Calculated properties

Q: What does HSE06 give for a-Al₀.₅₉Si₀.₄₁O₁.₁₅₇N₀.₃₆₅ (remark: a learned potential made the glass)?
A: The theoretical energy gap including band tails is 4.536 eV.

Q: What does r2SCAN give for amorphous 84.4SiO₂-15.6Sc₂O₃ (mol%) (remark: a learned potential made the glass)?
A: The theoretical energy gap including band tails is 4.185 eV.

Q: What does HSE06 give for amorphous Si81Ta19 oxynitride with 28% N (remark: a learned potential made the glass)?
A: The theoretical energy gap including band tails is 3.549 eV.

Task: estimate the HSE06 result for amorphous 83.5SiO₂-13.4SrO-3.1Ta₂O₅ (mol%) (remark: a learned potential made the glass).
Answer: theoretical energy gap including band tails 5.346 eV

Task: estimate the HSE06 result for a-Si₀.₇₇Al₀.₂₃O₀.₉₄₂N₀.₆₂₈ (remark: a learned potential made the glass).
Answer: theoretical energy gap including band tails 4.570 eV

Q: What does HSE06 give for amorphous 84.4SiO₂-11.6Sc₂O₃-4Ta₂O₅ (mol%) (remark: a learned potential made the glass)?
A: The theoretical energy gap including band tails is 5.356 eV.

Task: estimate the HSE06 result for amorphous Si64Sr29Ti7 oxynitride with 30% N (remark: a learned potential made the glass).
Answer: theoretical energy gap including band tails 3.486 eV

Task: estimate the HSE06 result for a-Si₀.₇₅Al₀.₂₅O₁.₂₅N₀.₄₁₇ (remark: a learned potential made the glass).
Answer: theoretical energy gap including band tails 4.719 eV